Calculated properties

transition-state theory on HSE06-D3(BJ)//r2SCAN+rVV10 with a CCSD(T) cluster correction predicts that the etch step (*O)3SiF + HF(g) + H2O(g) → (*O)2SiF2 + *OH + H2O(g) (HF breaking the Si-O back bond, with H2O as the proton's relay) on α-cristobalite SiO2(101) at 4.9 NH2/nm² (A_cell = 1.63 nm²) (remark: r2SCAN+rVV10 missed its lab check on barriers; a proton is already shared or passed in the adsorbed state; other bonds change too; the surface is metastable, as it has a lower form) has a log10 of the rate constant of crossing the barrier in s⁻¹ (from the adsorbed state, 25 °C) of -11.2, a log10 of the rate constant of crossing the barrier in s⁻¹ (from the adsorbed state, 250 °C) of -1.1 and a log10 of the rate constant of crossing the barrier in s⁻¹ (from the adsorbed state, 600 °C) of 4.3.